First-principles data

Crystal  Symmetry  Method  Lattice energy [kJ/mol]
rhombohedral S$_{6}$O$_{18}$  R-3, #148  r²SCAN+D4  125.9
triclinic HgC$_{4}$F$_{6}$  P-1, #2  rev-vdW-DF2  71.5